Computed values

We ran PBEsol0 on ordered Mg0.5Cd0.5O (space group R3m) (P = 4 GPa) and found that its calculated band gap is 2.8 eV.
We ran HSE06 on ordered Sc0.625Ga0.375N (space group P4mm) (cell parameters taken from Sc5Al3N8) and found that its calculated smallest direct gap is 1.378 eV.